DFT results

Compound  Space group  Case  Method  Remark  Result
GeO2/Ge(001)  -  O atom (bonded to 2 Ge at 1.72 to 1.73 Å with an angle of 158°; 3.6 Å from the defect's centre; 2.9 Å into the amorphous GeO2 from the interface) at a Ge dangling bond (backed by two Ge and one O) with added F (charge 0; 0.1 Å into the Ge from the interface) in a stack  r2SCAN ΔSCF on HSE06 geometries  atoms' shifts narrowly missed their lab check; one small model of the interface  O 1s CLS vs. the same atom with the defect absent -0.13 eV
amorphous indium-zinc oxide (1:5 In:Zn)  -  O atom (bonded to 1 In and 2 Zn at 1.90 to 2.09 Å), quenched sample no. 3, free of defects  r2SCAN with semicore states  such values missed their lab check; a learned potential made the glass  C_Q (e²qQ/h) of ¹⁷O 2.54 MHz
HfZrO4  Pc  point defect Sr_Hf, total spin moment of 0 μB in the 0 charge state and 1 μB in the -1 charge state  HISS  a lower electronic state was found; one charge is never the lowest (negative U); from an extrapolated curve; such barriers missed their lab check, and real ones can be far lower  ΔEb for electron capture, q = 0 (classical, from potential energy curves along the configuration coordinate) 0.01 eV; ΔEb for e⁻ capture (Marcus), initial charge state 0 0.03 eV
trigonal Nb2N  P-31m  platinum diffusion via vacancies, on the Nb sublattice, in a pair with one Nb vacancy  PBEsol on r2SCAN geometries  the same calculation in r2SCAN missed its lab check  Q at fixed vacancy concentration 2.79 eV
theta-Al2O3  C2/m  Hf on Al's site next to Hf on Al's site, charge +1, spin 1/2, on the Al site with 6 O at a mean 1.93 Å and the Al site with 6 O at a mean 1.93 Å, about Cs symmetry, nucleus: Al with 6 O at 1.84 to 2.01 Å, 3.01 Å from the atom with the most spin, mean of 2 alike  r2SCAN on HSE06 geometries  the isotropic part lacks core polarization  isotropic component of the aluminum-27 hyperfine interaction 12.1 MHz; b(²⁷Al) = (A∥ − A_iso)/2 0.51 MHz
amorphous indium-zinc oxide (1:1 In:Zn)  -  In atom (neighbours O at 2.10, 2.15, 2.18, 2.24 and 2.62 Å; H at 1.82 Å; nearest metal In at 3.26 Å; 1.82 Å from the defect) at an O vacancy holding one H (charge -1; as H on metal; the missing O was bonded to 1 In and 3 Zn; nearest metals Zn at 2.2 Å, Zn at 2.2 Å, Zn at 2.2 Å, In at 2.3 Å and Zn at 2.7 Å)  HSE06 on r2SCAN geometries  such values missed their lab check, which had only other elements; a learned potential made the glass; it may ionize in a larger cell; metals trap two of the electrons, and in HSE06 such forms are almost never as stable as charge +1  ¹¹⁵In quadrupole coupling C_Q (eQV_zz/h) -168 MHz; quadrupolar asymmetry parameter ηQ 0.66
Pt at the Cu(111)/α-Al2O3(0001) coincidence interface with Al-terminated α-Al2O3  -  energetically preferred site, 0.72 nm² of interface per solute atom, 13:4 surface cells matched at 13.9°, mismatch strain of -4.2% and -4.2% taken up by Al2O3  DFT-r2SCAN  an idealized interface, with no sites tried inside the Al2O3  distance between the platinum solute and its closest aluminum neighbor 2.53 Å; distance between the platinum solute and its closest copper neighbor 2.55 Å; distance between the platinum solute and its closest oxygen neighbor 3.43 Å; net Bader charge of the Pt solute -1.10 e; V_Voronoi of the Pt solute 13.3 Å3
TiSi2  Fddd  free-standing 3.1 nm thick (111) film, with a the shortest axis and c the longest, 50 atomic layers, both faces Si-terminated and cut 0.28 Å above the next Si layer  DFT-r2SCAN  partly reconstructed from the ideal cut  relaxed interlayer distance between layers 1 and 2 from the top 0.343 Å; relaxed interlayer distance between layers 2 and 3 from the top 1.026 Å; relaxed interlayer distance between layers 3 and 4 from the top 0.137 Å
a-InGaZnO (In:Ga:Zn = 2:1:3)  -  O atom (of a hydroxyl; neighbours Zn at 2.01 Å (which has 4 O), Zn at 2.02 Å (4 O), Zn at 2.04 Å (4 O); H at 0.979 Å; 0.98 Å from the defect) at interstitial H (charge +1; as a hydroxyl; nearest metals Zn at 2.5 Å, Zn at 2.5 Å, In at 2.7 Å, Zn at 2.7 Å and In at 3.0 Å)  LAK with a full core hole on r2SCAN geometries  such values missed their lab check; a learned potential made the glass  shift in the O K-edge absorption threshold with respect to the same atom without the defect 2.64 eV; O K-edge absorption centroid shift relative to the same atom without the defect 1.01 eV
Si at the Σ3 (111)[1-10] symmetric tilt grain boundary in bcc W  -  interstitial occupancy, solute areal density of 2.87×10¹⁴ cm⁻²  LAK + Landauer transport  the same calculation in r2SCAN missed its lab check on pure metals' clean boundaries; may not be converged  additional specific resistance due to the solute -0.11 fΩ m²; RA 1.56 fΩ m²; electron reflection coefficient R (mean) 53.5 %; area-normalized Landauer conductance 0.3424 ×10¹⁵ S/m²
anatase TiO2 (I41/amd) with Ge on 3.12% of the Ti sites (9.1×10²⁰ cm⁻³)  -  periodic array of neutral dopants, at the undoped r2SCAN lattice, no spin-orbit coupling  TASK on r2SCAN geometries  not checked against measurements  v_doped/v_undoped (conduction band velocity, supercell folding corrected, at the filling level for one electron per dopant) 0.97; unfolded conduction-band spectral weight at the Fermi level expected for one electron per dopant 92 %; germanium admixture in the conduction band at the level reached if each dopant gave one electron 0.0 %; contribution of the replaced host atom to the conduction band before doping, at the Fermi level for one electron per dopant 3.0 %
HCl adsorbate on Ni2Al3(10-11), Al-terminated  -  -  rev-vdW-DF2  this method missed its lab check on binding energies; some starts fell apart, so it may be short-lived  harmonic-oscillator adsorption free energy at 10 Pa, 200 °C 0.66 eV; harmonic-oscillator adsorption free energy at 10 Pa, 300 °C 0.85 eV; harmonic-oscillator adsorption free energy at 10 Pa, 400 °C 1.04 eV
Ruddlesden-Popper Ba4Zr3O10  -  (001) film at 0% biaxial strain, space group Cmce, the ideal Ruddlesden-Popper cell's axes a ≤ b, single domain at 0 K and fixed strain  DFT (LDA)  not checked against measurements; its symmetry isn't settled  effective out-of-plane k value over ±1 MV/cm 28.1; P(1 MV/cm) − P(0) along the film normal 2.40 μC/cm2; out-of-plane Wst at 1 MV/cm 1.20 J/cm³
N substituting for O, with F added, near the a-SiO2/a-InGaZnO4 interface  -  6.5 Å from interface 1 on the amorphous InGaZnO4 side  DFT-HSE06  one site in one model; one charge is only metastable; includes a wider rearrangement of the stack; an unsure charge correction; this method missed its lab check  thermodynamic transition level ε(+5/+4) relative to the valence band maximum of amorphous InGaZnO4 -1.30 eV
Si0.5Ge0.5(100)-(2×1) with one H per dimer atom and 4.9 F per nm² substituted for H  -  recoil ejection of SiF2 from the surface, COM kick to SiF2 along the outward normal, 2 Si-Si bonds to slab, group's Si at depth 3.01 Å from topmost atom, A_cell = 1.22 nm², T = 0 K  DFT-r2SCAN  not checked against measurements  neutral SiF2 removal energy at frozen geometry 3.72 eV
clean c-TaN(100) with a distorted structure  -  Ta atom (bonded to 5 Cl, and to N and 2 Ta of the surface) of intact adsorbed TaCl5, θ = 0.65 nm⁻²  r2SCAN on r2SCAN+rVV10 geometries  the thin slab distorts; the surface is metastable, as it has a lower form  Bader charge on Ta in the ground state 1.84 e; net Bader charge of the core-ionized tantalum atom, core-hole charge included 1.36 e; core-hole-induced increase in the adsorbate's Bader electron count (overestimates CT) 1.28